Calculated properties

Task: estimate the GGA-PBEsol result for NiN2O6 (Pa-3).
Answer: largest single-site spin moment (m_max) 1.567 Bohr magnetons

Task: estimate the HSE result for Cu2NiSe3 (P-6m2).
Answer: largest single-site spin moment (m_max) 1.399 Bohr magnetons